Calculated properties

Formula; Symmetry; Case; Theory; Result
cubic yttria; Ia-3; complex formed by N substituting for O and Ca substituting for Y, C1 geometry, q = +2; r²SCAN; "N-O bond distance at the defect site 1.266 Å; total spin moment m_spin 2 μB"
cubic scandia; -; N substituting for O, C1 geometry, q = +2; PBEsol at r²SCAN's lattice; N-O bond distance at the defect site 1.368 Å
monoclinic hafnia; P21/c; complex formed by Sn substituting for Hf and N substituting for O, C1-symmetric defect at the 3-fold O site, q = +2; RPBE at r²SCAN's lattice; N-O bond distance at the defect site 1.408 Å